3-hexyne adsorbed on amorphous HfO2 with 6.7 OH per nm², undissociated, 0.84 molecules/nm² by rev-vdW-DF2//r2SCAN+rVV10 (remark: not checked against measurements; one small patch, and a learned potential made the glass) -> adsorption energy (negative if bound) -0.77 eV
CoCp(CO)2 adsorbed on bare rutile SnO2(110), undissociated, 0.78 molecules/nm² by r2SCAN+rVV10 (remark: not checked against measurements; depends on the slab's thickness) -> adsorption energy (negative if bound) -1.80 eV